B2GP-PLYP-D3(BJ)//ωB97X-D3(BJ) run on gas-phase ion-pair formation e⁻ + Ti(NMe2)4 → Ti(NMe2)3⁺ + NMe2⁻ + e⁻ (remark: not checked against measurements) finished: Eth (thermochemical, 0 K) = 8.47 eV
CCSD(T)//ωB97X-D3(BJ) run on gas-phase reaction e + CrH2 → CrH + H⁺ + 2e (remark: not checked against measurements) finished: Eth (thermochemical, 0 K) = 15.74 eV
PBE0-D3(BJ)//ωB97X-D3(BJ) run on ion-pair production in the gas phase (e + CH2CHO → C2H3⁺ + O⁻ + e), parent molecule: vinoxy radical (remark: not checked against measurements) finished: Eth (thermochemical, 0 K) = 12.84 eV
ωB97M-V//ωB97X-D3(BJ) run on gas-phase dissociative electron attachment e⁻ + Cu(NH2)(acac) → Cu(acac)⁻ + NH2, acac: acetylacetonato (remark: not checked against measurements; the double hybrid and the other functionals disagree) finished: Eth (thermochemical, 0 K) = 2.05 eV
CCSD(T)//ωB97X-D3(BJ) run on gas-phase reaction e + BH2F → BH2 + F⁺ + 2e (remark: not checked against measurements) finished: Eth (thermochemical, 0 K) = 24.59 eV
ωB97M-V//ωB97X-D3(BJ) run on gas-phase ion-pair formation e⁻ + AlMe2(NMe2) → AlMe2⁺ + NMe2⁻ + e⁻ (remark: not checked against measurements) finished: Eth (thermochemical, 0 K) = 9.67 eV
PBE0-D3(BJ)//ωB97X-D3(BJ) run on gas-phase dissociative electron attachment e⁻ + PhNHMe → C6H6N⁻ (SMILES [NH]c1ccccc1) + CH3, parent molecule: N-methylaniline (remark: not checked against measurements) finished: Eth (thermochemical, 0 K) = 1.54 eV
B2GP-PLYP-D3(BJ)//ωB97X-D3(BJ) run on gas-phase dissociative ionization e⁻ + TaMeCl3 → TaMeCl2⁺ + Cl + 2 e⁻ (remark: not checked against measurements) finished: Eth (thermochemical, 0 K) = 11.75 eV